Task: estimate the ωB97M-V/SMD//B3LYP-D4 with 12 explicit outer waters result for aqueous [Ti(C2H3O3)(OH)3(H2O)] (octahedral, singlet, ligand bound by 1 alcohol OH and 1 carboxyl O, protonated at coordinated alcohol O; ligand, in any protonation state: glycolate).
Answer: sum of IAO charges on the outer-shell water molecules 0.14 e

Task: estimate the DFT (PBEsol) result for the solute In on the (111) surface of Pd [Fm-3m] (unreconstructed, with the A step (close-packed, with a square microfacet), on the vicinal (557) surface with terraces 13.4 Å wide, one In per 8.2 Å of step, with In in place of a top-layer Pd atom in the terrace's middle).
Answer: z − z(unrelaxed terrace) 0.18 angstrom and closest In-Pd contact 2.74 angstrom

Task: estimate the HSE06 + Boltzmann transport with a constant mean free path result for Re$_2$N [P6$_3$/mmc, #194] (r2SCAN structure) (remark: the same calculation in r2SCAN missed its lab check).
Answer: Hall carrier density at 295 K from the absolute value of the average Hall coefficient 3.07 ×10²² cm⁻³ and carrier Hall mobility normalised to a mean free path of 1 nm at 295 K 1.81 cm2/V·s

Q: What does HSE06 + Boltzmann transport with a constant mean free path give for Rh$_2$Sb [Pnma, #62] (r2SCAN structure, axes b < a < c) (remark: the same calculation in r2SCAN missed its lab check)?
A: The ordinary low-field Hall coefficient R$_H$ for B ∥ a at 295 K (negative for electrons) is 0.574 ×10⁻¹⁰ m³/C, the ordinary R$_H$ (B ∥ b, B → 0, 295 K) is 9.88 ×10⁻¹⁰ m³/C, the low-field ordinary Hall coeff. (295 K, B ∥ c, n-type negative) is 4.16 ×10⁻¹⁰ m³/C and the orientationally averaged weak-field ordinary Hall coefficient at 295 K is 4.87 ×10⁻¹⁰ m³/C.

Task: estimate the harmonic transition-state theory on RPBE//rev-vdW-DF2 result for the reaction NbBr* + H* → Nb* + HBr* on Si-terminated NbSi2(10-12) (remark: only an estimate, as no saddle converged).
Answer: log10(k$_f$/s⁻¹) at 200 °C, per site at unit coverages -12.4, log10(k$_f$/s⁻¹) at 300 °C, per site at unit coverages -7.7 and log10(k$_f$/s⁻¹) at 400 °C, per site at unit coverages -4.3

Task: estimate the PBE0-D3(BJ) on r²SCAN+rVV10 geometries result for one N2 molecule in regular-density glassy SiO$_2$ (structure created by bond switching) (at one cell's lowest site, centred 3.06 Å from the nearest atom of the undisturbed glass, closest contact N to O 2.94 Å) (remark: not checked against measurements; the glass is a bond-switching model).
Answer: solution energy E$_{sol}$ (gas-phase reference, negative = bound) -0.24 eV

Q: What does RPBE//rev-vdW-DF2 give for SiCl$_2$I$_2$ adsorbed on the Si-terminated (112) surface of tetragonal WSi$_2$ (remark: the same calculation in rev-vdW-DF2 missed its lab check; an adsorbate has partly split)?
A: The energy of adsorption (negative = exothermic) is -0.47 eV and the reaction energy of formation from gaseous HCl, SiH$_4$, HI and H$_2$ is -2.96 eV.

Q: What does DD-r²SCAN give for a missing O atom complexed with P on the Si site (v$_{\mathrm{O}}$–P$_{\mathrm{Si}}$) in hafnon (hafnium silicate) (in its lowest form at each charge) (remark: not checked against measurements)?
A: The Ω$_{rel}$ for q = +1 with E$_F$ at the valence-band maximum is -3.9 Å³, the relaxation volume at charge +1, Fermi level at the bottom of the conduction band is 0.0 Å³, the sensitivity of the defect formation energy to biaxial tensile strain in the (001) plane, charge state +1, electron chemical potential at the VBM is 36 meV/%, the rate of change of the formation energy with uniaxial-stress tensile strain along [100], q = +1, Fermi energy at the valence band edge, lowest value over orientations is 6 meV/% and the strain coefficient of the formation energy (tension positive) for uniaxial loading along [100] with free lateral relaxation, most positive over orientations, charge +1, Fermi level at E$_V$ is 28 meV/%.

Q: What does r²SCAN ΔSCF give for an N atom (bonded to 5 Ti at 2.11 to 2.17 Å and 1 Hf at 2.19 Å; in the electrode's outer plane against the amorphous HfO2) in a stack of amorphous HfO2 and amorphous SiO2 between TiN(001) electrodes with 1.7 more O per nm² (remark: atoms' shifts narrowly missed their lab check; one small model of the interface)?
A: The N 1s XPS peak position in binding energy (E$_F$ = 0, calibrated to one measured peak) is 397.20 eV and the N 1s CLS vs. mean BE inside the electrode is 0.02 eV.

Q: What does rev-vdW-DF2 give for Ru(CH2C(CH)CH2)(CO)3 adsorbed on Ru(10-15) (remark: some starts fell apart, so it may be short-lived)?
A: The q$_{ads}$ (Bader) is -1.10 e, the ΔΦ upon adsorption (1 adsorbate per 1.69 nm²) is 0.20 eV and the upper end of the adsorbate's harmonic vibrational spectrum is 3064 cm^-1.

Task: estimate the transition-state theory on rev-vdW-DF2//r²SCAN+rVV10 result for the reaction ZrCl4 → ZrCl3* + Cl* on bare TiN(100) (1.16 nm² cell, gas at 10 Pa) (remark: this method missed its lab check on sticking probabilities; the product can fall back, so it assumes a further step that takes 1 s).
Answer: log10 of the net turnover frequency in s⁻¹ at 150 °C, neglecting competing reactions -14.8, log10 of the net turnover frequency in s⁻¹ at 250 °C, neglecting competing reactions -11.8, log10 of the net turnover frequency in s⁻¹ at 350 °C, neglecting competing reactions -9.7 and log10 of the net turnover frequency in s⁻¹ at 450 °C, neglecting competing reactions -8.2

Task: estimate the CCSD(T)//ωB97X-D3(BJ) result for the gas-phase reaction e + TeCl$_4$ → TeCl$_3$ + Cl⁺ + 2e (remark: not checked against measurements).
Answer: thermochemical threshold E$_{th}$(0 K) 15.41 eV

Q: What does r²SCAN-D4/SMD//B3LYP-D4 with 12 explicit outer waters give for the reaction [Fe(H$_2$O)$_6$]³⁺ + C$_4$H$_5$NO$_4$²⁻ ⇌ [Fe(C$_4$H$_5$NO$_4$)(H$_2$O)$_3$]⁺ + 3 H$_2$O in aqueous solution (ligand, in any protonation state: L-aspartate) (remark: the same calculation in ωB97M-V/SMD missed its lab check; the method's mean absolute error on like measurements is 1.9 log units)?
A: The log K for binding at 25 °C is 15.8.

Q: What does HSE06-D3(BJ)//r²SCAN+rVV10 give for the reaction O-[C6H15Si]* + MoCl5 → O-MoCl4* + [C6H15Si]Cl at a full inhibitor layer of butyl(dimethylamino)dimethylsilane (bound by SiMe2(nBu)(NMe2) + H* → SiC6H15* + C2H7N; 2.7 per nm²), less one molecule per cell, on a-Al$_2$O$_3$ with a surface OH coverage of 7.2 per nm² (1.11 nm² cell) (remark: not checked against measurements; one patch of a glass that a learned potential made; the reference layer relaxed to a lower form; the slab has a lower form)?
A: The reaction energy to the adsorbed products, relative to the separated reactants is -1.59 eV and the ΔE$_{rxn}$ (separated reactants → separated products) is -1.36 eV.

Task: estimate the DFT-LDA result for t-phase HfO$_2$ (space group P42/nmc) with 6.25 cation% Al and 6.25 cation% Nb (stress-free, one quasi-random Hf28Al2Nb2O64 cell) (remark: the same calculation in r2SCAN+rVV10 missed its lab check; the tetragonal cell is distorted, and is tetragonal only on average; the cell is held, and may deform if free; the atoms moved further after the cell was relaxed, which leaves some stress).
Answer: mean static k value at fixed strain 33.1, minimum principal value of the static relative permittivity tensor at fixed strain 18.0, median principal value of the static relative permittivity tensor, constant strain 35.0 and largest principal static dielectric constant at fixed strain 46.2

Q: What does scalar-relativistic ωB97M-V give for an isolated pair of neutral Li and Sb atoms (lowest electronic state found, head-on collision, by centre-of-mass energy) (remark: not checked against measurements)?
A: The closest-approach distance at 1 eV is 1.828 angstrom, the closest-approach distance at 3 eV is 1.659 angstrom, the closest-approach distance at 10 eV is 1.328 angstrom, the closest-approach distance at 30 eV is 1.034 angstrom, the closest-approach distance at 100 eV is 0.761 angstrom and the closest-approach distance at 300 eV is 0.534 angstrom.